Computed values

According to rev-vdW-DF2, the formation of Al(C₂H₅)* and CH₃CH(CH₃)O* from Al(CH₃CH(CH₃)O)(C₂H₅)* on the Al₃Ti(110) surface terminated by aluminum (remark: the saddle has no imaginary mode on a rigid slab) has a Al-O distance in the transition state (breaking bond) of 3.17 Å, a net Bader charge on the adsorbate in the transition state of -1.24 e and a zero-point correction to the forward barrier of -0.02 eV.
At the rev-vdW-DF2 level, the reaction AlH(CH3CH(CH3)O)* → AlH* + CH3CH(CH3)O* on Al-terminated γ-TiAl(110) shows a Al-O distance in the transition state (breaking bond) of 2.86 Å, a magnitude of the transition state's imaginary frequency (rigid slab) of 68 cm-1, a net Bader charge on the adsorbate in the transition state of -1.44 e and a zero-point correction to the forward barrier of -0.02 eV.
According to rev-vdW-DF2, Al(acac)Cl* → AlCl* + acac* on the Al/Ir-terminated IrAl(110) surface (acac: acetylacetonate) (remark: DFT didn't follow the whole path) has a Al-O distance in the transition state (breaking bond) of 2.68 Å, a magnitude of the transition state's imaginary frequency (rigid slab) of 144 cm-1, a net Bader charge on the adsorbate in the transition state of -0.18 e and a zero-point correction to the forward barrier of -0.06 eV.
According to rev-vdW-DF2, the surface reaction Al(acac)(ads) → Al(ads) + acac(ads) on Mo(111) (acac: acetylacetonate) (remark: DFT didn't follow the whole path) has a Al-O distance in the transition state (breaking bond) of 1.96 Å, a magnitude of the transition state's imaginary frequency (rigid slab) of 122 cm-1, a net Bader charge on the adsorbate in the transition state of -0.83 e and a zero-point correction to the forward barrier of -0.02 eV.